Computed values

## Sc$_3$Rh$_2$In$_3$ (10$\bar{1}$0) (P$\bar{6}$2m), film thickness 12.8 Å
PBEsol results
remark: doubtful
electronic density of states near the Fermi level (within about 0.2 eV): 0.638 states/eV per atom